hydroxyl-terminated monoclinic HfO2(-111) with 2.3 terminal and 2.3 bridged OH per nm², band of the C-H stretch of CH3 bonded to C (the higher in wavenumber of 2 such; one mode per cell) at the reacting site after the step O-H* + AlEt3 → O-AlEt2* + C2H6, A_cell = 1.3 nm² | DFT (PBEsol) (remark: not checked against measurements; the product may have lower forms) | infrared intensity (per cell, field normal to the surface): 19 km/mol